Computed values

Sr2Mg3Au2 (space group C2/m) by r2SCAN meta-GGA => mean Bader effective charge QB of Sr 1.29 e, mean Bader effective charge QB of Mg 1.02 e, mean Bader effective charge QB of Au -2.82 e
Mn2Rh3In (space group Cmmm) by r2SCAN meta-GGA => logarithmic volume derivative of the magnetic moment 0.41, hydrostatic bulk modulus 172 GPa
CaRh3B2 (space group P6/mmm) by r2SCAN meta-GGA => real part of the dielectric function at 633 nm -0.70, imaginary relative permittivity (2nk) at 633 nm 18
Sc3BiSb2 (space group Immm) by r²SCAN+rVV10 => magnitude of the Sb quadrupole coupling constant 9.70 MHz, highest-frequency Sb NQR line 2.91 MHz
MoRh2Cu (space group Pmmn) by r2SCAN meta-GGA => B0 260 GPa
Ca3Cu8Ga3 (space group C2/m) by r2SCAN meta-GGA => Ca 3d contribution to N(EF) in states per eV per Ca atom 0.42, Cu 3d contribution to N(EF) in states per eV per Cu atom 0.10, Ga 4s contribution to N(EF) in states per eV per Ga atom 0.055, Ga 4p contribution to N(EF) in states per eV per Ga atom 0.66
TlHIBr (space group R3m) by r²SCAN+rVV10 => E(VB) − E(VB−1) 0.52 eV
BeCN2 (space group I-4m2) by r2SCAN meta-GGA => density of states effective mass for electrons 1.7 m₀, CB effective density of states at 300 K 5.3e+19 cm⁻³, energy separation between the two lowest conduction bands 1.94 eV, effective mass of a hole (m*h) 0.82 m₀, hole density-of-states effective mass 2.7 m₀, NV (300 K) 1.1e+20 cm⁻³